Simulation summary

formula	space group	method	threshold energy for direct absorption of 1 per micrometer [eV]	calculated onset energy in excess of the band gap Eg [eV]	threshold energy for direct absorption of 10 per micrometer [eV]	optical absorption coefficient for vertical transitions at a wavelength of 589 nm [per μm]	ideal PCE at 0.5 μm absorber thickness (direct transitions only) [%]
ordered Na0.5Li0.5ZnH3	C2/c	r2SCAN shifted to the HSE06 gap	4.70	0.50	5.31	0.00	0.0
C5H8N2S	Cmcm	r2SCAN+rVV10 shifted to the HSE06 gap	4.51	0.38	4.69	0.00	0.0
SiSeS	Ima2	r2SCAN+rVV10 shifted to the HSE06 gap	3.93	0.72	4.43	0.00	0.2
PbTcF6	C2/m	r2SCAN shifted to the HSE06 gap	4.38	0.03	6.13	0.00	0.0